Simulation summary

Formula	Case	Theory	Remark	Ir 4f7/2 XPS peak position on a Fermi-referenced binding-energy scale calibrated with one measured line [eV]	Ir 4f7/2 binding energy shift relative to the substrate peak [eV]	Ir 4f7/2 XPS shift due to initial-state effects, measured from the substrate's own peak [eV]	Ir 4f7/2 final-state shift vs. the substrate line [eV]
bare (111)-oriented iridium surface	surface Ir atom (bonded to 9 Ir, and to Ru of the adsorbate; 0.1 Å above the adsorbate-free surface's top heavy atom; one of 3 alike) beside the adsorbed product of the step RuCp2 → Ru(C5H5)* + C5H5*, coverage = 0.98/nm2	r2SCAN ΔSCF on r2SCAN+rVV10 geometries	its lab check passed, but had no case like this; the product may have lower forms	60.52	-0.29	-0.28	-0.01